Computed values

When an O atom (bonded to 2 In and 2 Zn; 3.52 Å from the defect) at an O vacancy (charge +2; the missing O was bonded to 4 Zn; nearest metals Zn at 2.0 Å, Zn at 2.4 Å, Zn at 2.8 Å, Zn at 2.8 Å and Zn at 3.1 Å) in amorphous In-Zn oxide (In:Zn = 1:2) is calculated with LAK on r²SCAN geometries (remark: such values missed their lab check; a learned potential made the glass; includes a lasting rearrangement of the glass), the ¹⁷O NMR quadrupolar coupling parameter C_Q is 1.82 MHz.
We ran B3LYP-D4/C-PCM on the third transition state in the aqueous cleavage of the Si-O bond of Si(CH3)2-O in the ring Si(CH3)2O(SiH2O) (a cluster model of a low-k organosilicate) by H3PO4 (3 further explicit waters, etchant at 1 mol/L, associative path; at this point: Si-O breaks) and found that its Si–O_LG distance (LG: leaving group) is 2.050 Å and its imag. freq. (abs. value) is 160 cm⁻¹.
When an In atom (bonded to 6 O at 2.05 to 2.43 Å) in amorphous In-Ga oxide (In:Ga = 1:1) (defect-free, quenched sample 5) is calculated with r²SCAN with semicore states (remark: such values missed their lab check, which had only other elements; a learned potential made the glass), the indium-115 quadrupolar coupling C_Q is -297 MHz.
When the recoil ejection of Ir from the surface of clean Ir(100) surface (one recoil event of 9.032 eV, momentum normal to the surface and toward the vacuum, outermost Ir held to the surface by 8 Ir–Ir bonds, 1.18 nm² cell at 0 K) is calculated with r²SCAN molecular dynamics, the elevation of Ir relative to its starting height at an elapsed time of 187.58 fs is 3.51 Å and the elevation of Ir relative to its starting height at an elapsed time of 247.58 fs is 4.04 Å.
When an In atom (bonded to 6 O at 2.12 to 2.31 Å) in non-crystalline In–Ga–Zn oxide with [In]:[Ga]:[Zn] = 5:1:3 (melt-quench model no. 6, without defects) is calculated with LAK on r²SCAN geometries (remark: such values missed their lab check, which had only other elements; a learned potential made the glass; the sign means little, as η is near 1), the indium-115 quadrupolar coupling C_Q is 180 MHz.
We ran DD-RSH-CAM on lanthanum on the titanium site in rhombohedral BaTiO3 [R3m] and found that its La off-site displacement, q = +1 is 0.20 Å.
We ran HISS on O on C's site with added H near the interface of nitrided SiO2 on the polar faces of 4H-SiC (depth 6.8 Å into 4H-SiC measured from interface 1, the (0001) Si face of 4H-SiC facing nitrided SiO2) (remark: one site in one model; a metastable level in HSE06; the passivant doesn't stay bonded at the defect; the same calculation in HSE06 missed its lab check) and found that its defect level (+3/+2) above EV of 4H-SiC is 1.94 eV.
When substitutional Zn on the Ge site at a perfect screw dislocation in cubic Ge [Fd-3m] (Burgers vector 1/2⟨110⟩, line along ⟨110⟩, core structure: glide set, reconstructed with a double period, one defect per 16.1 Å of line) is calculated with DFT (r2SCAN) (remark: not checked against measurements), the Fermi level above the bulk VBM at which the defect at the core changes between charge states 0 and -1 is 0.10 eV.
We ran rev-vdW-DF2 on an ordered monolayer of the aminosilane C15H35NSi (O-H* + R-SiMe2(NMe2) → O-SiMe2R* + HNMe2, R = undecyl) on 4H-SiC(0001), with one OH on each top Si atom (3.05 molecules per nm², 1 per cell) (remark: this kind of calculation missed its lab check; on the hexagonally stacked one of this polytype's two terraces; such tilts were far too large; the reference surface relaxed to a lower form) and found that its chain tilt with respect to the substrate normal is 45 °.
When BP:Cd (F-43m, [Cd] = 1.3×10²¹ cm⁻³, 3.12% of the B sublattice) (periodic arrangement of neutral dopant atoms, cell size and shape as in the undoped r2SCAN bulk) is calculated with DFT (r2SCAN) (remark: not checked against measurements), the mean linear strain ε_lin if the fixed-cell constraint were released is 0.922 %, the dopant lattice expansion coefficient β = (Δa/a)/N is 6.88 Å³ and the theoretical band gap change due to dopant-induced lattice strain alone is 0.038 eV.
When an O atom (bonded to 1 In and 2 Ga; 3.84 Å from the defect) at an O vacancy holding two H (charge +2; as one H on metal and a hydroxyl; the missing O was bonded to 2 Ga; nearest metals Ga at 1.8 Å, Ga at 2.0 Å, Ga at 2.7 Å, In at 3.3 Å and In at 3.5 Å) in a-In-Ga-O (cation ratio In:Ga = 1:2) is calculated with DFT (r2SCAN) (remark: such values missed their lab check; a learned potential made the glass), the ¹⁷O NMR quadrupolar coupling parameter C_Q is 5.25 MHz and the ηQ is 0.53.
When an O atom (bonded to 1 In, 1 Ga and 1 Zn; 3.25 Å from the defect) at an O vacancy with one H 2.2 Å away (charge -1; as H on metal; the missing O was bonded to 3 In and 1 Ga; the metals nearest to the vacant site are Ga at 1.6 Å, In at 2.2 Å, In at 2.5 Å, In at 2.5 Å and Ga at 3.4 Å) in amorphous In-Ga-Zn oxide (In:Ga:Zn = 2:1:2) is calculated with HSE06 on r²SCAN geometries (remark: such values missed their lab check; a learned potential made the glass; it may ionize in a larger cell; metals trap two of the electrons, and in HSE06 such forms are almost never as stable as charge +1), the ¹⁷O NMR quadrupolar coupling parameter C_Q is 5.31 MHz.
We ran RPBE//rev-vdW-DF2 on NiCp(NO) adsorbed on Si-terminated NiSi2(111) precovered with 5.2 I per nm² (1.15 nm² surface supercell) (remark: the same calculation in rev-vdW-DF2 missed its lab check on clean surfaces; an adsorbed state may be short-lived; it binds differently on the clean surface) and found that its ΔE_ads relative to the clean surface (positive = weaker adsorption) is 1.55 eV.
We ran harmonic transition-state theory on RPBE//rev-vdW-DF2 on the reaction Ni(iPr-amd)2* → Ni(CH3CH(CH3)NC(CH3)NC(CH3)CH3)(iPr-amd)* + H* on Al/Ni-terminated NiAl(110) precovered with 8.5 H per nm² (1.64 nm² cell, iPr-amd: N,N'-diisopropylacetamidinate) (remark: the barrier may be far too high, as the path may not begin at the reactant's lowest pose; the surface itself rearranges; any barrier to entering the layer is left out; may be too fast, as any rise to the separated fragments isn't counted) and found that its log10 of the reactive sticking probability at 300 °C, assuming no blocking by the layer is -26.9.
When the homogeneous gas reaction in which Ti(C2H5)Cl3 and Zn(C2H5)2 swap ligands to yield Ti(C2H5)2Cl2 and Zn(C2H5)Cl is calculated with ωB97M-V//ωB97X-D3(BJ) (remark: not checked against measurements), the ΔH of reaction at 298 K is 4.5 kJ mol⁻¹, the Gibbs free energy change for the reaction at 100 °C and 1 bar is 6.7 kJ mol⁻¹, the Gibbs free energy change for the reaction at 200 °C and 1 bar is 7.4 kJ mol⁻¹, the Gibbs free energy change for the reaction at 300 °C and 1 bar is 8.2 kJ mol⁻¹ and the Gibbs free energy change for the reaction at 400 °C and 1 bar is 8.9 kJ mol⁻¹.
We ran transition-state theory on r²SCAN+rVV10 on a lone Hf ad-atom on W(100) (remark: this method missed its lab check on barriers; the slab's magnetism may be an artefact) and found that its hopping rate per path in the easiest direction at 25 °C is 3.9e-10 s⁻¹, its hopping rate per path in the easiest direction at 100 °C is 9.1e-06 s⁻¹, its hopping rate per path in the easiest direction at 250 °C is 0.88 s⁻¹ and its hopping rate per path in the easiest direction at 400 °C is 510 s⁻¹.
We ran r²SCAN with a full core hole on an O atom (neighbours Ga at 1.83 Å (which has 4 O), In at 2.09 Å (5 O), In at 2.19 Å (5 O)) in amorphous InGaZnO4 of low density (5.53 g/cm³) (defect-free, quenched sample 5, 1 eV broadening, energy scale calibrated to ZnO's measured peak) (remark: such values missed their lab check; a learned potential made the glass) and found that its onset energy of the oxygen K-edge NEXAFS spectrum at the 0.25 Mb level is 531.74 eV, its intensity-weighted mean energy of the O K-edge absorption (528–548 eV) is 538.46 eV, its 1st peak energy in O K-XANES (of 3 peaks) is 533.4 eV, its O K-edge XAS peak position (peak 2 of 3) is 537.2 eV and its photon energy at the 3rd of 3 O K-edge absorption maxima is 545.3 eV.
We ran hybrid DFT (HSE06) on interstitial H near the interface of HfO2 on Si(001) (0.6 Å into the amorphous HfO2 from interface 2, the lower (001) face of Si against HfO2, bonded to 1 O at charge +1, bonded to 1 Si at charge -1) (remark: one site in one model; one charge is only metastable; this method missed its lab check) and found that its trap energy ET − EV for the 0/-1 transition, with respect to the a-HfO2 valence band is 2.77 eV and its trap depth below the conduction band of amorphous HfO2, 0/-1 transition is 2.79 eV.
When a substitutional niobium dopant in cubic diamond (C) (charge -1, spin 1, about Td symmetry, nucleus: C with 4 C at 1.53 to 1.55 Å, 4.38 Å from the atom with the most spin, mean of 12 alike) is calculated with hybrid DFT (HSE06), the isotropic ¹³C hyperfine coupling constant is 2.10 MHz, the dipolar part of the ¹³C hyperfine interaction, (A∥ − A_iso)/2 is 0.22 MHz, the spin-up minus spin-down electron count in the atom's Voronoi cell is 0.001 electrons and the s contribution to the site's PAW-sphere spin magnetisation is 0.001 electrons.
We ran DFT (PBEsol) on a lone Cr ad-atom on Rh(111) (remark: the same calculation in r2SCAN+rVV10 missed its lab check on metal adatoms; functionals disagree on its spin) and found that its adsorption energy relative to the free atom (negative = bound) is -3.593 eV.
When a zero-bias junction of FE Hf0.5Zr0.5O2(001) (Pca2_1) with N-terminated TiN(111) on both sides (8 cation planes thick, ordered alloy, rock-salt TiN strained to fit the film, abrupt single-domain model, polarization counted from cubic fluorite, with 1 O added for each outermost cation at its top interface, polarized toward the top interface, planes counted from the interface that the polarization points away from) is calculated with r²SCAN+rVV10 (remark: not checked against measurements; an electrode reconstructed), the out-of-plane polar displacement of cations relative to anions in cation layer 8 is 0.17 Å.
When H loss from SiH3N(CH3)2* to give SiH2N(CH3)2* and H* on the Si-terminated (111) facet of CoSi2 already carrying 9.0 Cl adatoms per nm² (1.12 nm² surface supercell) is calculated with rev-vdW-DF2 (remark: this method missed its lab check on clean surfaces' barriers; the surface itself rearranges; the layer rearranges into a higher form than its reference, and a lower one may exist; may include a further rebuilding of the surface; the clean surface was searched harder than the layer; it binds differently on the clean surface; the clean surface's value is doubtful), the transition-state energy relative to that on the clean surface, both referenced to the gas phase is 1.39 eV.
When the band of the Si-Cl stretch of Cl bonded to Si (one mode per cell) at the reacting site before the step Cl* + H* → HCl(g) (at two bonded surface atoms (Si-Cl and Ge-H)) on otherwise H-passivated (110) surface of Si (1.3 nm² supercell) is calculated with DFT (PBEsol) (remark: not checked against measurements), the surface-normal component of the infrared intensity per cell is 13 km/mol.
We ran DD-PBE0 on HSE06 geometries on a complex of sulfur on the arsenic site and oxygen on the arsenic site in GaAs (charge +1, spin 1/2, about Cs symmetry, nucleus: As with 4 Ga at 2.45 to 2.47 Å, 10.12 Å from the atom with the most spin) (remark: this charge is never the stable one; rough, as it's sensitive to the k-mesh) and found that its ⁷⁵As nuclear quadrupole coupling constant is -9.67 MHz.
When an ordered monolayer of the sulfonic acid C12H26O3S (R-SO3H → RSO3* + H*, R = dodecyl, H* on a surface anion) on bare rutile SnO2(110) (molecules packed at 4.66 per nm², 2 to a cell) is calculated with optB88-vdW on rev-vdW-DF2 geometries (remark: this kind of calculation missed its lab check; sensitive to the slab's thickness; such changes were mostly too negative; not every molecule is bonded to the surface), the change in work function after coating, taken as the vacuum-level step with band bending neglected is -1.25 eV.
We ran hybrid DFT (HSE06) on polar orthorhombic (Pca21) ZrO2 with Ge on 3.12% of the cation sites and Sn on 3.12% of the cation sites (stress-free, one quasi-random Zr30GeSnO64 cell, single domain, axis 1 the long one and 3 along the polarization as counted from fluorite) (remark: not checked against measurements) and found that its elastic stiffness constant C11 is 278 GPa, its elastic stiffness constant C22 is 382 GPa, its elastic stiffness constant C33 is 386 GPa, its elastic stiffness constant C23 is 126 GPa, its elastic stiffness constant C13 is 75 GPa and its elastic stiffness constant C12 is 103 GPa.
When the reaction N2H4* → 2 NH2* on Ru(10-15) precovered with 0.6 cymene per nm² (1.69 nm² cell, cymene: p-cymene) is calculated with rev-vdW-DF2 (remark: this method missed its lab check on clean surfaces' barriers; the search may have missed a lower arrangement of the layer; any barrier to entering the layer is left out), the transition-state energy relative to the gas-phase reactant is -1.42 eV.
We ran HSE06-D3(BJ)//r²SCAN+rVV10 with a CCSD(T) cluster correction on the etch step (*O)2SiF2 + HF(g) → (*O)SiF3 + *OH (HF breaking the Si-O back bond, with a neighbouring group of the surface as the proton's relay; once the site has reacted with 1 HF) on amorphous SiO2 surface with 1.4 free OH/nm² (Si site with initial bond lengths Si-F 1.58, 1.58 Å and Si-O 1.59, 1.60 Å, breaking the 1.60 Å bond, 1.45 nm² cell) (remark: not checked against measurements; one patch of a glass that a learned potential made; one site of one small amorphous model; the surface is metastable, as it has a lower form) and found that its energy change on adsorption of the intact reactant (negative if bound) is -0.42 eV.
We ran optB86b-vdW on a bilayer of ZrSSe (Se-Zr-S from the bottom) on PtSe2 in AbC BaC stacking (stacking written from the bottom layer up, anion sites capitalized, lattice mismatch fully accommodated by strain) (remark: not checked against measurements) and found that its change in electrostatic potential from the bottom vacuum to the top vacuum is -12.0 mV, its interlayer shear mode of rigid layers is 17.1 cm⁻¹ and its interlayer breathing frequency ωLB in the rigid-layer model is 32.1 cm⁻¹.
When a Zn atom (bonded to 4 O; to 5 O without the defect; 2.64 Å from the defect) at interstitial H (charge -1; as a hydroxyl; nearest metals Zn at 2.5 Å, Ga at 2.5 Å, Zn at 2.6 Å, Zn at 2.7 Å and Zn at 3.0 Å) in a-Ga-Zn-O (cation ratio Ga:Zn = 1:2) is calculated with DFT (r2SCAN) (remark: such values missed their lab check; a learned potential made the glass; metals trap two of the electrons, and in HSE06 such forms are almost never as stable as charge +1; includes a lasting rearrangement of the glass), the C_Q (e²qQ/h) of ⁶⁷Zn is 38.5 MHz and the ηQ is 0.29.
When an N atom (in C3H9NOZr; bonded to 2 C and Zr) of the adsorbed product of the step (O)2Zr(NEtMe)2* + H2O → (O)2Zr(NEtMe)(OH)* + HNEtMe (earlier: Zr(NEtMe)4 binds at O-H and loses NEtMe as HNEtMe, then the grafted group loses NEtMe as HNEtMe to another O-H) on (-111)-oriented monoclinic ZrO2 after surface hydroxylation (4.5 × 10¹⁴ OH/cm² in bridging sites) (coverage = 0.75/nm2) is calculated with r²SCAN on r²SCAN+rVV10 geometries (remark: the product may have lower forms), the N Bader charge (ground state) is -1.30 e, the Bader atomic charge q(N) in the core-hole final state, hole charge counted is -1.21 e and the Bader electrons gained by the adsorbate upon core-hole creation (overestimates the charge transfer) is 0.24.
We ran DFT (r2SCAN) on a suspended 0.94 nm diameter [100]-oriented nanowire of tetragonal Al3Zr [I4/mmm] (Strukturbericht D0₂₃, 16 atoms per translational repeat, stoichiometry Al12Zr4) (remark: magnetic here, unlike the bulk, perhaps spuriously; its moments gain little, and may vanish with more k-points) and found that its density of states at the Fermi level is 0.540 states/(eV atom).